First-principles data

Task: estimate the r2SCAN result for LaAu2Ga3 in P6/mmm.
Answer: electron occupation of the 5d subshell per lanthanum atom 2.1, barycentre of the filled part of the La 5d band referenced to the Fermi energy -2.89 eV, electron occupation of the 4f subshell per lanthanum atom 0.2, barycentre of the filled part of the La 4f band referenced to the Fermi energy -1.90 eV, electron occupation of the 5d subshell per gold atom 9.5 and barycentre of the filled part of the Au 5d band referenced to the Fermi energy -5.52 eV